DFT results

Within HSE, the (101) surface of ZrCr2Al4 in I4/mmm (7.9 Å film) (remark: doubtful: it includes the strain energy of another functional's geometry) is found to have a surface energy of 1.79 J/m².
Within LDA, Zr3Se4Te2 in #12 is found to have a density of states within about 0.2 eV of the Fermi level of 0.169 states/eV per atom.
Within GGA-PBEsol, Ti2CoNiSi2(010) in #26 (t_film = 6.9 Å) is found to have a density of states within about 0.2 eV of the Fermi level of 0.943 states/eV per atom.
Within HSE, the (11-20) surface of CoAuSn6 in R-3 (12.6 Å film) (remark: doubtful: it includes the strain energy of another functional's geometry) is found to have a surface energy of 0.67 J/m².
Ca2TiPb3O10 in P-1 was studied in MACE-MPA-0+D3(BJ) (machine-learned potential), where its transverse speed of sound in a polycrystal equals 2.444 km/s and its elastic Debye temperature equals 339.2 K.
Within r²SCAN, CsClF2 in #58 is found to have a lattice constant a of 5.543 Å, a lattice constant b of 7.642 Å and a lattice constant c of 4.982 Å.
Within HSE, InAs in #136 is found to have a lattice constant a of 7.457 Å, a lattice constant c of 4.323 Å, a density of 5.243 g/cm³, a mean distance to the nearest neighbour of 2.627 Å and a shortest distance between two atoms of 2.627 Å. Measurements on InAs (F-43m) find a density of 5.66 g/cm³ (given as specific gravity).
A substitutional zinc impurity at the boron site in AlBNP in P3m1, #156 (1 in 9) was studied in DSH, where its calculated gap between filled and empty levels equals 0.000 eV.